formula	case	functional	remark	ΔQ relative to Ru self-diffusion (ΔE<sub>m</sub> − E<sub>b</sub>, vacancy mechanism, E<sub>b</sub> > 0 for attraction) [eV]
boron in place of an ruthenium atom in amorphous Ru<sub>80</sub>P<sub>20</sub>	mean across local environments, one per site	r²SCAN	this method missed its lab check; a learned potential made the glass; some hops differ from the host atom's; sites were chosen for an easy hop of the host's atom	0.09
potassium in place of an ruthenium atom in amorphous Ru<sub>70</sub>Ta<sub>30</sub>	mean across local environments, one per site	PBEsol on r2SCAN geometries	the same calculation in r2SCAN missed its lab check; a learned potential made the glass; some hops differ from the host atom's; only 1 site gave a value; sites were chosen for an easy hop of the host's atom	-3.05
germanium in place of an ruthenium atom in amorphous Ru<sub>80</sub>P<sub>20</sub>	mean across local environments, one per site	PBEsol on r2SCAN geometries	the same calculation in r2SCAN missed its lab check; a learned potential made the glass; sites were chosen for an easy hop of the host's atom	-0.55
tin in place of an ruthenium atom in amorphous Ru<sub>72</sub>B<sub>28</sub>	mean across local environments, one per site	RPBE on r2SCAN geometries	the same calculation in r2SCAN missed its lab check; a learned potential made the glass; some hops differ from the host atom's; only 1 site gave a value; sites were chosen for an easy hop of the host's atom	-1.33
platinum in place of an ruthenium atom in amorphous Ru<sub>70</sub>Ta<sub>30</sub>	mean across local environments, one per site	PBEsol on r2SCAN geometries	the same calculation in r2SCAN missed its lab check; a learned potential made the glass; sites were chosen for an easy hop of the host's atom	-0.29
bismuth in place of an ruthenium atom in amorphous Ru<sub>72</sub>B<sub>28</sub>	mean across local environments, one per site	r²SCAN	this method missed its lab check; a learned potential made the glass; other atoms move most in some hops; some hops end in hardly any well; some hops differ from the host atom's; only 1 site gave a value; sites were chosen for an easy hop of the host's atom	-2.10
beryllium in place of an ruthenium atom in amorphous Ru<sub>50</sub>Ti<sub>50</sub>	mean across local environments, one per site	PBEsol on r2SCAN geometries	the same calculation in r2SCAN missed its lab check; a learned potential made the glass; sites were chosen for an easy hop of the host's atom	0.18
gold in place of an ruthenium atom in amorphous Ru<sub>50</sub>Ti<sub>50</sub>	mean across local environments, one per site	PBEsol on r2SCAN geometries	the same calculation in r2SCAN missed its lab check; a learned potential made the glass; some hops end in hardly any well; some hops differ from the host atom's; sites were chosen for an easy hop of the host's atom	-0.45